Ar in the Σ5 (001) twist grain boundary of BCC Mo, one solute atom per 0.99 nm² by RPBE (remark: the same calculation in r2SCAN missed its lab check) => segregation energy at the most stable site, relative to a substitutional site in bulk Mo (negative = favorable segregation) -1.62 eV